Calculated properties

compound  symmetry  case  method  remark  result
molybdenum monocarbide (MoC)  P6̄m2  interstitial Co  optB86b-vdW on r²SCAN geometries  not checked against measurements  heat of solution of Co from bulk cobalt 5.08 eV
unmodified tungsten (110)  -  ordered monolayer of the carboxylic acid C13H26O2 (R-COOH → RCOO* + ½ H2, R = dodecyl), 4.04 molecules per square nanometre, with 2 in the computational cell  rev-vdW-DF2  this kind of calculation missed its lab check; such changes were mostly too negative  work function change upon coating -2.06 eV
[010] symmetric tilt grain boundary with (1 0 11) boundary plane in C11b MoSi₂  -  -  RPBE  not checked against measurements  EGB 2.005 J/m2
amorphous In-Ga-Zn-O (In:Ga:Zn = 2:3:1)  -  O atom (bonded to 1 In and 3 Ga; 2.76 Å from the defect) at an O vacancy holding one H (charge +1; as H on metal; the missing O was bonded to 1 In and 2 Ga; nearest metals Ga at 1.7 Å, In at 2.0 Å, Ga at 2.8 Å, Ga at 2.9 Å and Ga at 3.3 Å)  LAK on r²SCAN geometries  such values missed their lab check; a learned potential made the glass  ¹⁷O quadrupole coupling constant (C_Q) 3.34 MHz
gas-phase ion-pair formation e⁻ + Ge(NHMe)(NEtMe) → Ge(NEtMe)⁻ + NHMe⁺ (rearranged) + e⁻  -  -  r²SCAN-D4//ωB97X-D3(BJ)  not checked against measurements; a ground state's spin is unsure  minimum energy thermochemically required for the reaction at 0 K 8.82 eV
wurtzite Ga0.75Sc0.25N with compensating vacancies on 2.08% of the cation sites and compensating vacancies on 2.08% of the N sites  -  stress-free, one quasi-random Ga35Sc12N47 cell, single domain  DFT (PBEsol)  the same calculation in r2SCAN+rVV10 missed its lab check  d33 8.3 pm/V; d31 -3.2 pm/V; d15 -3.7 pm/V; thin-film piezoelectric coefficient d33,f along c, substrate-clamped 5.69 pm/V
single Al atom on unsupported 1H-phase MoS₂ monolayer with one substitutional O at an upper-face S site  -  -  RPBE on r²SCAN+rVV10 geometries  not checked against measurements  activation energy for passing through the sheet from above, starting from the landing site 4.07 eV; through-sheet diffusion barrier from below, starting at the landing site 3.54 eV
the reaction RhCl(PF3)2* → RhCl(PF3)* + PF3* on Rh(111) precovered with 3.8 NH per nm²  -  1.57 nm² cell  optB88-vdW//rev-vdW-DF2  the same calculation in rev-vdW-DF2 missed its lab check on clean surfaces' barriers; it may split as it lands  Ea from the adsorbed reactant 0.26 eV
amorphous ternary oxide containing indium and gallium in a mole ratio of 1 to 2  -  O atom (neighbours Ga at 1.84 Å (which has 5 O), Ga at 1.90 Å (4 O), In at 2.23 Å (3 O); 3.61 Å from the defect) at an O vacancy holding one H (charge 0; as H on metal; the missing O was bonded to 1 In and 3 Ga; nearest metals Ga at 2.1 Å, In at 2.1 Å, Ga at 2.3 Å, Ga at 2.4 Å and Ga at 3.3 Å)  LAK on r²SCAN geometries  a learned potential made the glass; this form is never the stable one in HSE06  s-orbital spin population in the atom's PAW sphere 0.008 electrons; p-projected spin density integrated over the atomic PAW sphere 0.045 electrons
unmodified molybdenum (110)  -  ordered monolayer of the phosphonic acid C18H39O3P (R-PO(OH)2 → RPO3* + H2, R = octadecyl), 4.77 molecules per square nanometre, with 1 in the computational cell  r²SCAN+rVV10 on rev-vdW-DF2 geometries  this kind of calculation missed its lab check; such changes were mostly too negative  work function change upon coating -1.29 eV
the fcc Cu(111) / Al-terminated Cmmm Al2Ti(001) junction  -  listed from the bottom up, matched at 18:4 surface cells, strained by up to 2.5%, each crystal's close-packed rows turned from the last one's by 2°  DFT (r2SCAN)  an idealized interface  interplanar distance across the Cu/Al₂Ti interface (Cu lower, Al₂Ti upper) 2.13 angstrom; closest Cu–Al contact across the lower Cu/upper Al₂Ti interface 2.37 angstrom; closest Cu–Ti contact across the lower Cu/upper Al₂Ti interface 3.77 angstrom
the gas-phase ligand exchange Ir(acac)(CO)2 + SiH(CH3)3 → IrH(CO)2 + Si(CH3)3(OC(CH3)(CHC(CH3)(O)))  -  acac: acetylacetonate  ωB97M-V//ωB97X-D3(BJ)  not checked against measurements  ΔHTS (298 K, singlet, step 2 of 2, vs. separated reactants) 93.6 kJ mol⁻¹
zinc-blende ZnS  F-43m  Sn on Zn's site, net spin 0 μB at charge +2 and 1 μB at charge +1  HISS  -  configuration coordinate displacement ΔQ for the +2/+1 transition 2.29 amu^½ Å; largest atom displacement on changing charge state, +2/+1 0.15 angstrom
zincite (zinc oxide)  -  vacancy–vacancy defect pair (Vac_O–Vac_O), spin magnetic moments of 1 and 0 μB in charge states +1 and 0, respectively  HISS  one charge is never the lowest (negative U); the pair isn't bound at some charges; this method missed its lab check  charge-state transition level (0/+) referenced to the VBM 2.23 eV; charge-state transition level (0/+) under the CBM 1.24 eV
3L-WS₂ with AbA/CaC/AbA stacking order  -  site order bottom to top, uppercase = anion, symmetric double-gate doping, Tel = 300 K, fixed ions, ΔV = V_vac(top) − V_vac(bottom), each extrapolated to the midplane of the outermost atoms  r²SCAN+rVV10  this method missed its lab check  electrostatic potential step at ne = 3×10¹³ cm⁻² 0.0 mV
the gas-phase dissociation SiH3(iPr-amd) → SiH3 + iPr-amd  -  iPr-amd: N,N'-diisopropylacetamidinato  r²SCAN-D4//ωB97X-D3(BJ)  not checked against measurements  bond dissociation energy D_0 3.53 eV
oxygen vacancy near the Al₂O₃/Si(001) interface  -  0.2 Å into the amorphous Al2O3 from interface 1, the upper (001) face of Si against Al2O3, total charge +1, reaction: H in the O vacancy → the vacancy + H on a nearby anion  HISS  one path at one site in one model; not checked against measurements  energy of reaction (final minus initial state) 0.02 eV
dried amorphous SiO2, with strained, exposed Si and 1.4 free OH per nm²  -  reaction aniline → NHPh* + H* (by N-H scission, opening one of the surface's Si-O bonds), 1.45 nm² cell  HSE06-D3(BJ)//r²SCAN+rVV10  not checked against measurements; one patch of a glass that a learned potential made; the slab has a lower form  ΔE_rxn (separated reactants → adsorbed products) -2.09 eV
bond scission in a free TiF₂(NH₃) molecule to form TiF₂ and NH₃  -  -  B2GP-PLYP-D3(BJ)//ωB97X-D3(BJ)  not checked against measurements  bond dissociation energy D_0 1.21 eV
the gas-phase dissociation PtOF2⁻ → PtF2⁻ + O  -  -  ωB97M-V//ωB97X-D3(BJ)  not checked against measurements  0 K dissociation energy 2.97 eV
(100)-oriented MgO with a clean surface  -  ligand transfer O* + SOCl2 → O-SOCl* + Cl*, which hands Cl to a top Mg atom (originally bonded to 5 O), 1.41 nm² supercell  rev-vdW-DF2//r²SCAN+rVV10  not checked against measurements; the ligand ends on another atom  ΔE from the separated reactants to the product -0.77 eV
SiH₄ adsorbate on a bare (001)-oriented slab of β-Mo₂N-structured tetragonal W₂N  -  coverage 0.68 per nm², reacted: split into SiH (on W) and 3 × H (on W), 3 Si-H bonds opened  vdW-DF2  the same calculation in r2SCAN+rVV10 missed its lab check; the clean slab has a lower form in this method; the surface is metastable, as it has a lower form  adsorption energy of the reacted state relative to the gas-phase molecule (negative if exothermic) -2.61 eV
hydroxylated (1̄11) surface of monoclinic ZrO₂, with 4.5 bridging OH groups per nm²  -  tetrakis(dimethylamido)molybdenum adsorbed, in-plane cell area 1.33 nm², pressure of the gas 10 Pa  transition-state theory on rev-vdW-DF2//r²SCAN+rVV10  not checked against measurements; includes a rearrangement of the surface  log10 of the equilibrium site occupancy (fraction of sites) by the intact molecule at 250 °C, neglecting reactions -10.5
a free-standing (112) film of 8 cation layers cut from tetragonal (P42/nmc) HfO2  -  indexed on a 3.6 × 3.6 × 5.2 Å cell, bare  r²SCAN+rVV10  not checked against measurements; it may have no barrier to the lower form; only metastable  ⟨d_bond⟩ in cation layer 7 from the higher-E_vac face 2.131 angstrom; ⟨d_bond⟩ in cation layer 8 from the higher-E_vac face 2.075 angstrom